First-principles data

* amorphous InGaZnO4 (cooled at 3 K/ps), In atom (neighbours O at 2.02, 2.08, 2.29 and 2.53 Å; nearest metal Zn at 3.23 Å; 2.04 Å from the defect) with the most spin in its sphere at an O vacancy (charge +1; the missing O was bonded to 2 In and 1 Zn; nearest metals In at 2.0 Å, In at 2.1 Å, Zn at 2.1 Å, Ga at 2.9 Å and Zn at 3.4 Å): LAK on r2SCAN geometries (remark: not checked against measurements; a learned potential made the glass; the isotropic part lacks core polarization; this form is never the stable one in HSE06) ¹¹⁵In isotropic hyperfine coupling constant 3253 MHz, ¹¹⁵In hyperfine coupling tensor principal component (smallest in magnitude) 3184 MHz, ¹¹⁵In hyperfine coupling tensor principal component (intermediate in magnitude) 3188 MHz, ¹¹⁵In hyperfine coupling tensor principal component (largest in magnitude) 3387 MHz
* amorphous In-Ga-Zn oxide (In:Ga:Zn = 1:1:4), In atom (neighbours O at 2.05, 2.06, 2.19, 2.24 and 2.30 Å; nearest metal Zn at 3.06 Å; 4.37 Å from the defect) at an O vacancy (charge +1; the missing O was bonded to 1 Ga and 2 Zn; nearest metals Ga at 1.8 Å, Zn at 2.0 Å, Zn at 2.3 Å, Zn at 3.1 Å and Zn at 3.1 Å): LAK on r2SCAN geometries (remark: not checked against measurements; a learned potential made the glass; the isotropic part lacks core polarization; this form is never the stable one in HSE06) ¹¹⁵In isotropic hyperfine coupling constant 44.1 MHz, ¹¹⁵In hyperfine coupling tensor principal component (smallest in magnitude) 41.9 MHz, ¹¹⁵In hyperfine coupling tensor principal component (intermediate in magnitude) 42.1 MHz, ¹¹⁵In hyperfine coupling tensor principal component (largest in magnitude) 48.2 MHz
* amorphous In-Ga oxide (In:Ga = 2:1), In atom (neighbours O at 2.03, 2.07, 2.16, 2.19 and 2.21 Å; nearest metal Ga at 2.96 Å; 2.46 Å from the defect) at an O vacancy (charge +1; the missing O was bonded to 4 In; nearest metals In at 2.1 Å, In at 2.2 Å, In at 2.4 Å, In at 2.5 Å and Ga at 3.4 Å): LAK on r2SCAN geometries (remark: not checked against measurements; a learned potential made the glass; it may ionize in a larger cell; the isotropic part lacks core polarization; this form is never the stable one in HSE06) ¹¹⁵In isotropic hyperfine coupling constant 179 MHz, ¹¹⁵In hyperfine coupling tensor principal component (smallest in magnitude) 173 MHz, ¹¹⁵In hyperfine coupling tensor principal component (intermediate in magnitude) 174 MHz, ¹¹⁵In hyperfine coupling tensor principal component (largest in magnitude) 189 MHz
* amorphous 1:3:2 indium-gallium-zinc oxide, metal with the most spin at an O vacancy (charge +1): HSE06 on r2SCAN geometries (remark: not checked against measurements; a learned potential made the glass; this method's Ga and In couplings were 30 to 70% too small in two measured radicals; the isotropic part lacks core polarization; such forms are almost never the stable ones; some sites may ionize in a larger cell) isotropic ¹¹⁵In hyperfine coupling (mean over 10 sites where that is In) 3609 MHz, lowest ¹¹⁵In Fermi contact hyperfine coupling over 10 sites where the metal in question is In 2573 MHz, ¹¹⁵In contact hyperfine constant (max over sites where that atom is In, N = 10) 5333 MHz, scatter (1σ) of the isotropic ¹¹⁵In hyperfine coupling (over 10 sites where that is In) 897 MHz, isotropic ¹¹⁵In hyperfine coupling (mean over the 5 sites where it's bonded to 4 O) 4067 MHz, isotropic ¹¹⁵In hyperfine coupling (mean over the 4 sites where it's bonded to 5 O) 3144 MHz
* amorphous 1:1:2 indium-gallium-zinc oxide, In atom (neighbours O at 2.12, 2.16, 2.17, 2.21, 2.24 and 2.26 Å; nearest metal Zn at 2.94 Å; 4.4 Å from the defect) at an O vacancy (charge +1; the missing O was bonded to 2 In, 1 Ga and 1 Zn; nearest metals Ga at 1.9 Å, In at 2.1 Å, Zn at 2.5 Å, In at 2.7 Å and Ga at 3.0 Å): HSE06 on r2SCAN geometries (remark: not checked against measurements; a learned potential made the glass; this method's Ga and In couplings were 30 to 70% too small in two measured radicals; the isotropic part lacks core polarization; this form is never the stable one in HSE06) ¹¹⁵In isotropic hyperfine coupling constant 64.1 MHz, ¹¹⁵In hyperfine coupling tensor principal component (smallest in magnitude) 63.3 MHz, ¹¹⁵In hyperfine coupling tensor principal component (intermediate in magnitude) 63.6 MHz, ¹¹⁵In hyperfine coupling tensor principal component (largest in magnitude) 65.4 MHz